Formula	Symmetry	System	Method	Mean density of states in a window of roughly ±0.4 eV centred on EF [states/eV per atom]
monoclinic TiRu3O8	P2/m, #10	-2% biaxial strain in the (001) plane	r²SCAN+D3(BJ)	0.574